Simulation summary

## gaseous IrO2H, name: hydridodioxoiridium
binary-encounter-Bethe (BEB) theory on G0W0 levels//ωB97X-D3(BJ) results
remark: not checked against measurements
total electron-impact ionization cross section at 100 eV: 8.50 Å²
total electron-impact ionization cross section at 200 eV: 7.22 Å²
total electron-impact ionization cross section at 500 eV: 4.49 Å²
total electron-impact ionization cross section at 1000 eV: 2.79 Å²

## gaseous AsHBr2, name: dibromoarsine
binary-encounter-Bethe (BEB) theory on G0W0 levels//ωB97X-D3(BJ) results
remark: not checked against measurements
total electron-impact ionization cross section at 100 eV: 12.0 Å²
total electron-impact ionization cross section at 200 eV: 8.82 Å²
total electron-impact ionization cross section at 500 eV: 4.87 Å²
total electron-impact ionization cross section at 1000 eV: 2.87 Å²

## gaseous La(OAc)3, name: tris(acetato)lanthanum
binary-encounter-Bethe (BEB) theory on Hartree-Fock orbitals with an ωB97M-V threshold results
remark: not checked against measurements
total electron-impact ionization cross section at 100 eV: 25.2 Å²
total electron-impact ionization cross section at 200 eV: 21.3 Å²
total electron-impact ionization cross section at 500 eV: 13.1 Å²
total electron-impact ionization cross section at 1000 eV: 8.08 Å²

## gaseous BH3(PMe3), name: trihydrido(trimethylphosphine)boron
binary-encounter-Bethe (BEB) theory on G0W0 levels//ωB97X-D3(BJ) results
remark: not checked against measurements
total electron-impact ionization cross section at 100 eV: 15.8 Å²
total electron-impact ionization cross section at 200 eV: 12.1 Å²
total electron-impact ionization cross section at 500 eV: 6.90 Å²
total electron-impact ionization cross section at 1000 eV: 4.14 Å²